Computed values

the magnesium zirconium oxide MgZr2O5 (space group Cmcm, orthorhombic) (at a temperature of 300 K) was studied in r2SCAN meta-GGA, where its lattice thermal conductivity along the a axis within a single 100 nm grain equals 6.2 W/(m·K), its b-axis κ_ph within one 100 nm crystallite equals 4.5 W/(m·K) and its lattice thermal conductivity κ_L of an individual 100 nm crystallite along the c axis equals 4.6 W/(m·K). Within r²SCAN+rVV10, the strontium yttrium silver selenide SrYAgSe3 (space group Cmcm, orthorhombic) is found to have a percent expansion of the a axis for 1% volume expansion of 0.26, a relative change in lattice constant b (%) for a volume expansion of 1% of 0.39 and a % change in c per 1% change in cell volume of 0.36. Within r²SCAN+rVV10 and r²SCAN, Mo1 S1 Se3 W1 (space group P-6m2, hexagonal) is found to have a centre wavenumber of the strongest Raman band of 246 cm⁻¹, a percentage of the total Raman spectral area in the strongest line of 29, a differential Raman cross section per unit volume of the strongest line of 1500 ×10⁻⁹ per cm per sr, a total Raman scattering efficiency S of 5000 ×10⁻⁹ per cm per sr and an average high-frequency dielectric constant ε_∞ of 12.07. Within r²SCAN+U and PBEsol+U, FeSc2S4 (space group Fd-3m) is found to have a highest polar LO phonon frequency of 388 cm⁻¹.